Calculated properties

At the r2SCAN+rVV10 level, Na2SnSe3 (P2_1/c, No. 14) shows a 44 component of the elastic stiffness tensor in Voigt notation of 10.2 GPa, a 55 component of the elastic stiffness tensor in Voigt notation of 11.6 GPa, a 66 component of the elastic stiffness tensor in Voigt notation of 5.1 GPa, a 15 component of the elastic stiffness tensor in Voigt notation of 2.4 GPa, a 25 component of the elastic stiffness tensor in Voigt notation of -0.2 GPa and a 35 component of the elastic stiffness tensor in Voigt notation of -3.4 GPa. According to r²SCAN, Ce2Hf2O5Se2 (I4/mmm, No. 139) has a local magnetic moment on Ce of 0.96 μ_B.